Al2Cu3O6Sc in C2/m; optB88-vdW (remark: doubtful: it includes the strain energy of another functional's geometry); energy of mixing from CuAlO2 and CuScO2 in the R-3m structure: 29.05 meV/atom